## Os(0001)–BN(0001) (layered boron nitride type) interface
r²SCAN+rVV10 results
interface distance d_int: 3.47 Å